r²SCAN+U predicts that CaCo4O8 (C2/m) has a largest atomic moment of 1.02 μB, a magnetisation of 0.00 T and a lead of parallel spins over the best other order of -20 meV per magnetic atom.
DFT (r2SCAN) predicts that Ga7MnO28Si8 (P1) (remark: the magnetic order is undecided) has a largest atomic moment of 3.16 μB, a magnetisation of 0.10 T and a lead of parallel spins over the best other order of 0.0 meV per magnetic atom.
r²SCAN+U predicts that O4WY (Cmmm) has a largest atomic moment of 0.44 μB, a magnetisation of 0.00 T and a lead of parallel spins over the best other order of -1 meV per magnetic atom.
DFT-PBEsol predicts that LiBa4CaSi8B4O28 (Fmm2) (remark: the magnetic order is undecided) has a largest atomic moment of 0.15 μB, a magnetisation of 0.02 T and a size of the spin polarisation at Fermi level of 54 %.
DFT (r2SCAN) gives Gd3LaMo6O24 (P1) (remark: the magnetic order is undecided) a largest atomic moment of 6.89 μB, a magnetisation of 0.51 T and a lead of parallel spins over the best other order of 0.0 meV per magnetic atom.
DFT (r2SCAN) predicts that FeMnSi (P3m1) (remark: the magnetic order is undecided) has a largest atomic moment of 2.66 μB, a magnetisation of 0.36 T and a size of the spin polarisation at Fermi level of 99 %.
r²SCAN+U+rVV10 gives Mg3FeO4 (C2/m) a largest atomic moment of 3.44 μB, a magnetisation of 0.00 T and a lead of parallel spins over the best other order of -2 meV per magnetic atom.
DFT (r2SCAN) gives CsGdCdS3 (Cmcm) a largest atomic moment of 6.97 μB, a magnetisation of 0.00 T and a lead of parallel spins over the best other order of -2 meV per magnetic atom.
r²SCAN+U predicts that KCrO2 (P63/mmc) has a largest atomic moment of 2.47 μB, a magnetisation of 0.00 T and a lead of parallel spins over the best other order of -3 meV per magnetic atom.
DFT (r2SCAN) gives Cu2GaY3 (Cmcm) (remark: the magnetic order is undecided) a largest atomic moment of 0.08 μB, a magnetisation of 0.05 T and a size of the spin polarisation at Fermi level of 2 %.
r²SCAN+U+rVV10 predicts that NiSnCl6 (P-31c) has a largest atomic moment of 1.67 μB, a magnetisation of 0.00 T and a lead of parallel spins over the best other order of -1 meV per magnetic atom.
r²SCAN+rVV10 predicts that LiTe6Ti3 (P-3m1) (remark: the magnetic order is undecided) has a largest atomic moment of 0.51 μB, a magnetisation of 0.04 T, a size of the spin polarisation at Fermi level of 63 % and a lead of parallel spins over the best other order of 0.0 meV per magnetic atom.
r²SCAN+rVV10 predicts that Sb5Sc8Sn (I-4) has a largest atomic moment of 0.42 μB, a magnetisation of 0.18 T, a size of the spin polarisation at Fermi level of 86 % and a lead of parallel spins over the best other order of 26 meV per magnetic atom.
DFT (r2SCAN) predicts that FeO5SbSr (P-1) has a largest atomic moment of 3.67 μB, a magnetisation of 0.00 T and a lead of parallel spins over the best other order of -26.3 meV per magnetic atom.
r²SCAN+U gives C6FeKLi3O12 (R-3c) (remark: the magnetic order is undecided) a largest atomic moment of 3.50 μB, a magnetisation of 0.17 T and a lead of parallel spins over the best other order of 0.0 meV per magnetic atom.
DFT (r2SCAN) predicts that Ti4Rh4InSb3 (P-43m) has a largest atomic moment of 0.50 μB, a magnetisation of 0.10 T, a size of the spin polarisation at Fermi level of 71 % and a lead of parallel spins over the best other order of 12 meV per magnetic atom.
DFT (r2SCAN) predicts that Fe13Ge2 (P-1) has a largest atomic moment of 2.81 μB, a magnetisation of 2.17 T, a size of the spin polarisation at Fermi level of 32 % and a lead of parallel spins over the best other order of 77 meV per magnetic atom.
DFT (r2SCAN) predicts that S2Sc4Te (R-3m) (remark: the magnetic order is undecided) has a largest atomic moment of 0.06 μB, a magnetisation of 0.02 T, a size of the spin polarisation at Fermi level of 50 % and a lead of parallel spins over the best other order of 2 meV per magnetic atom.
r²SCAN+rVV10 gives As7FeGe8Te20 (Cm) a largest atomic moment of 3.57 μB, a magnetisation of 0.00 T and a lead of parallel spins over the best other order of -17 meV per magnetic atom.
DFT (r2SCAN) gives GdIn2Ni9 (P4/mbm) a largest atomic moment of 7.05 μB, a magnetisation of 0.00 T, a size of the spin polarisation at Fermi level of 0.00 % and a lead of parallel spins over the best other order of -18 meV per magnetic atom.
DFT (r2SCAN) gives Ba2NbS4 (I4/mmm) a largest atomic moment of 0.35 μB, a magnetisation of 0.00 T, a size of the spin polarisation at Fermi level of 0.00 % and a lead of parallel spins over the best other order of -5 meV per magnetic atom.
DFT (r2SCAN) gives HfMoSi (P-62m) a largest atomic moment of 0.39 μB, a magnetisation of 0.14 T, a size of the spin polarisation at Fermi level of 29 % and a lead of parallel spins over the best other order of 7 meV per magnetic atom.
DFT (r2SCAN) predicts that Ir2O6Sr (Pnma) has a largest atomic moment of 0.54 μB, a magnetisation of 0.00 T, a size of the spin polarisation at Fermi level of 0.00 % and a lead of parallel spins over the best other order of -12 meV per magnetic atom.
DFT (r2SCAN) gives FeGaSi (I4mm) a largest atomic moment of 1.44 μB, a magnetisation of 0.00 T, a size of the spin polarisation at Fermi level of 0.00 % and a lead of parallel spins over the best other order of -13 meV per magnetic atom.
DFT (r2SCAN) gives La3PdCu3 (Imm2) (remark: the magnetic order is undecided) a largest atomic moment of 0.10 μB, a magnetisation of 0.04 T, a size of the spin polarisation at Fermi level of 5 % and a lead of parallel spins over the best other order of 3 meV per magnetic atom.
hybrid DFT (HSE06) predicts that B6Ba6CrO18Y (R-3) (remark: the magnetic order is undecided) has a largest atomic moment of 2.48 μB, a magnetisation of 0.08 T and a lead of parallel spins over the best other order of 0.0 meV per magnetic atom.
DFT (r2SCAN) gives Sc8MgC5 (C2/m) (remark: the magnetic order is undecided) a largest atomic moment of 0.05 μB, a magnetisation of 0.06 T and a size of the spin polarisation at Fermi level of 17 %.
DFT (r2SCAN) predicts that Al4CeCo (Pmma) (remark: the magnetic order is undecided) has a largest atomic moment of 0.91 μB, a magnetisation of 0.12 T, a size of the spin polarisation at Fermi level of 72 % and a lead of parallel spins over the best other order of 2 meV per magnetic atom.
revTPSS gives Fe2Co5Si (R-3m) a largest atomic moment of 2.68 μB, a magnetisation of 1.73 T, a size of the spin polarisation at Fermi level of 57 % and a lead of parallel spins over the best other order of 70 meV per magnetic atom.
hybrid DFT (HSE06) predicts that O7OsPr3 (Cmcm) (remark: 4f moments left out) has a largest atomic moment of 1.41 μB, a magnetisation of 0.00 T and a lead of parallel spins over the best other order of -36 meV per magnetic atom.
DFT (r2SCAN) predicts that PTi3 (P4_2/n) has a largest atomic moment of 0.34 μB, a magnetisation of 0.00 T, a size of the spin polarisation at Fermi level of 0.00 % and a lead of parallel spins over the best other order of -5 meV per magnetic atom.
r²SCAN+rVV10 gives FeNb4Si (P4/mcc) a largest atomic moment of 1.82 μB, a magnetisation of 0.00 T, a size of the spin polarisation at Fermi level of 0.00 % and a lead of parallel spins over the best other order of -18 meV per magnetic atom.